First-principles data

r²SCAN run on Ge on Cu's site in amorphous Cu50Zr50, mean over sites (remark: this method missed its lab check; a learned potential made the glass; some hops end in hardly any well; only 2 sites gave a value; sites were chosen for an easy hop of the host's atom) finished: activation energy of the vacancy hop relative to Cu's own (barrier difference less binding) = -0.19 eV